Calculated properties

With LDA, we obtain for ordered VPtSe2.5Te1.5 [P3m1, #156] a net moment of 0.20 μB/atom.